DFT results

Crystal  Case  Method  Remark  Result
(2×1)-O phase on Mo(110), with half a monolayer of O in threefold hollow sites  one impact of a neutral 50 eV Ar atom, normal impact, aimed 0.1 Å from the top Mo atom, perpendicular distances of the path 1.77 Å to O 1.1 Å above the top and 1.78 Å to O 1.1 Å above the top, slab temperature 0 K, depth zero at the host's highest atom, positive into the slab, negative above  r²SCAN molecular dynamics  one trajectory, not a mean  depth of the projectile at t = 0.8 fs -4.19 Å; depth of the projectile at t = 5 fs -3.54 Å; depth of the projectile at t = 9.2 fs -2.89 Å; depth of the projectile at t = 13.5 fs -2.24 Å; depth of the projectile at t = 18 fs -1.60 Å; depth of the projectile at t = 21.3 fs -1.28 Å
amorphous Ga-Zn mixed oxide with a molar Ga-to-Zn ratio of 2:1  O atom (neighbours Ga at 1.84 Å (which has 4 O), Ga at 1.85 Å (4 O), Ga at 2.14 Å (3 O); 3.83 Å from the defect) at an O vacancy holding one H (charge 0; as H on metal; the missing O was bonded to 2 Ga and 1 Zn; nearest metals Ga at 1.8 Å, Zn at 2.0 Å, Ga at 2.4 Å, Ga at 2.6 Å and Zn at 3.2 Å)  HSE06 on r²SCAN geometries  a learned potential made the glass; it may ionize in a larger cell; this form is never the stable one in HSE06  integrated s spin density within the atom's PAW sphere 0.011 electrons; p spin population ρp inside the atom's PAW sphere 0.038 electrons